First-principles data

- CaMgPO4F (C2/c), neutral P vacancy, 48-atom cell: r2SCAN meta-GGA mean outward shift of the defect site's first shell of neighbours -0.270 Å, largest shift of a host atom 1.467 Å
- Ti3Nb3Al10 (Cmmm), neutral Al vacancy (next to 6 Al, 2 Nb and 4 Ti), 32-atom cell: r2SCAN meta-GGA mean outward shift of the defect site's first shell of neighbours -0.007 Å, largest shift of a host atom 0.079 Å
- Pt2Se3Te (Pm), neutral Se vacancy (site 3 of 3), 24-atom cell: r²SCAN+D3(BJ) mean outward shift of the defect site's first shell of neighbours 0.029 Å, largest shift of a host atom 0.096 Å
- Sn4Ge4SeTe7 (P1, No. 1), neutral antisite Sn on the Te sublattice (site 6 of 7), periodic cell with 32 atoms: r2SCAN meta-GGA mean outward shift of the defect site's first shell of neighbours -0.163 Å, largest shift of a host atom 0.542 Å
- LaNi2GeN (C2/c, No. 15), neutral Ge vacancy defect, periodic cell with 30 atoms: r2SCAN meta-GGA mean outward shift of the defect site's first shell of neighbours 0.166 Å, largest shift of a host atom 0.181 Å
- CdZn3Se2Te2 (Pmm2), neutral Cd vacancy, 32-atom cell: r2SCAN meta-GGA mean outward shift of the defect site's first shell of neighbours -0.340 Å, largest shift of a host atom 0.615 Å
- Ge2Si3 (I41), neutral Si vacancy (next to 2 Ge and 2 Si), 40-atom cell: r2SCAN meta-GGA mean outward shift of the defect site's first shell of neighbours -0.283 Å, largest shift of a host atom 0.441 Å
- LaTeO4F (C2/m, No. 12), neutral O vacancy defect (site 1 of 3), periodic cell with 28 atoms: HSE06 hybrid DFT mean outward shift of the defect site's first shell of neighbours -0.014 Å, largest shift of a host atom 0.395 Å
- Mg2Ir3Zn6 (C2/m, No. 12), neutral Ir vacancy defect (next to 1 Ir, 3 Mg and 8 Zn), periodic cell with 33 atoms: r2SCAN meta-GGA mean outward shift of the defect site's first shell of neighbours 0.033 Å, largest shift of a host atom 0.165 Å
- A15 Zr3Au (Pm-3n, No. 223), neutral antisite Au on the Zr sublattice, periodic cell with 32 atoms: r2SCAN meta-GGA mean outward shift of the defect site's first shell of neighbours -0.012 Å, largest shift of a host atom 0.059 Å
- TaNb5As3P3 (Imm2, No. 44), neutral Ta vacancy defect, periodic cell with 48 atoms: r2SCAN meta-GGA mean outward shift of the defect site's first shell of neighbours -0.048 Å, largest shift of a host atom 0.074 Å
- Nb4AlC2As (P-6m2, No. 187), neutral As vacancy defect, periodic cell with 32 atoms: r2SCAN meta-GGA mean outward shift of the defect site's first shell of neighbours -0.006 Å, largest shift of a host atom 0.063 Å
- Y4Se3S (Pm-3m, No. 221), neutral S vacancy defect, periodic cell with 32 atoms: r2SCAN meta-GGA mean outward shift of the defect site's first shell of neighbours 0.092 Å, largest shift of a host atom 0.092 Å
- Hf3ZrNb2N6 (P-6m2, No. 187), neutral N vacancy defect (next to 3 Hf and 3 Nb), periodic cell with 48 atoms: r2SCAN meta-GGA mean outward shift of the defect site's first shell of neighbours -0.002 Å, largest shift of a host atom 0.069 Å
- Cu2NiSiO5 (C2/m, No. 12), neutral O vacancy defect (site 1 of 4), periodic cell with 36 atoms: r2SCAN meta-GGA mean outward shift of the defect site's first shell of neighbours -0.148 Å, largest shift of a host atom 0.424 Å
- Zn8SSeTe6 (Pmm2, No. 25), neutral Zn vacancy defect (next to 1 S, 1 Se and 2 Te), periodic cell with 32 atoms: r2SCAN meta-GGA mean outward shift of the defect site's first shell of neighbours -0.045 Å, largest shift of a host atom 0.175 Å
- SrCaTi2O6 (I-42m, No. 121), neutral Ti vacancy defect, periodic cell with 40 atoms: r2SCAN meta-GGA mean outward shift of the defect site's first shell of neighbours 0.087 Å, largest shift of a host atom 0.220 Å
- Ge7C (P-43m, No. 215), neutral C vacancy defect, periodic cell with 32 atoms: r2SCAN meta-GGA mean outward shift of the defect site's first shell of neighbours -0.121 Å, largest shift of a host atom 0.121 Å
- CsAuZnSe2 (C2/m), neutral Cs vacancy, 30-atom cell: r2SCAN meta-GGA mean outward shift of the defect site's first shell of neighbours 0.003 Å, largest shift of a host atom 0.288 Å
- K2HfTaO6 (Fm-3m, No. 225), neutral K vacancy defect, periodic cell with 40 atoms: r2SCAN meta-GGA mean outward shift of the defect site's first shell of neighbours 0.046 Å, largest shift of a host atom 0.046 Å
- Ti2CrCoPt2Al2 (P-4m2), neutral Co-on-Pt antisite (site 1 of 2), 32-atom cell: DFT (PBEsol) (remark: doubtful) mean outward shift of the defect site's first shell of neighbours -0.074 Å, largest shift of a host atom 0.091 Å
- TiAuAl2 (P4/mmm, No. 123), neutral Au vacancy defect, periodic cell with 32 atoms: r2SCAN meta-GGA mean outward shift of the defect site's first shell of neighbours -0.027 Å, largest shift of a host atom 0.030 Å
- ScZrCu4Ga2 (P-6m2, No. 187), neutral Cu vacancy defect (next to 4 Cu, 3 Ga, 3 Sc and 1 Zr), periodic cell with 32 atoms: r2SCAN meta-GGA mean outward shift of the defect site's first shell of neighbours -0.030 Å, largest shift of a host atom 0.251 Å
- UWB4 (Cmmm), neutral W vacancy, 24-atom cell: DFT (PBEsol) mean outward shift of the defect site's first shell of neighbours -0.028 Å, largest shift of a host atom 0.118 Å
- NaCuClI (P3m1), neutral Cl-on-I antisite, 36-atom cell: DFT (PBEsol) mean outward shift of the defect site's first shell of neighbours -0.151 Å, largest shift of a host atom 0.504 Å
- W7Mo (R-3m, No. 166), neutral antisite Mo on the W sublattice (site 1 of 3), periodic cell with 32 atoms: r2SCAN meta-GGA mean outward shift of the defect site's first shell of neighbours -0.002 Å, largest shift of a host atom 0.002 Å
- Sr3Ca4 (I4/mmm, No. 139), neutral Sr vacancy defect (next to 6 Ca and 8 Sr), periodic cell with 35 atoms: r2SCAN meta-GGA mean outward shift of the defect site's first shell of neighbours -0.078 Å, largest shift of a host atom 0.364 Å
- In4NP3 (Pmm2, No. 25), neutral antisite P on the In sublattice (next to 1 N), periodic cell with 32 atoms: r2SCAN meta-GGA (remark: doubtful: the result may have an error that comes from the set-up or the analysis) mean outward shift of the defect site's first shell of neighbours -0.157 Å
- NaInGe2O6 pyroxene, neutral Ge vacancy defect, periodic cell with 40 atoms: HSE06 hybrid DFT mean outward shift of the defect site's first shell of neighbours -0.509 Å, largest shift of a host atom 2.222 Å
- ZrIr2Zn (Fm-3m), neutral Ir vacancy, 32-atom cell: r2SCAN meta-GGA mean outward shift of the defect site's first shell of neighbours -0.070 Å, largest shift of a host atom 0.124 Å
- Mo3Pd13 (Amm2, No. 38), neutral antisite Pd on the Mo sublattice (next to 1 Mo and 11 Pd), periodic cell with 32 atoms: r2SCAN meta-GGA mean outward shift of the defect site's first shell of neighbours 0.032 Å, largest shift of a host atom 0.053 Å
- Mg2NiO3 (P-3m1), neutral O vacancy (next to 3 Mg and 3 Ni), 54-atom cell: r2SCAN meta-GGA mean outward shift of the defect site's first shell of neighbours -0.021 Å, largest shift of a host atom 0.124 Å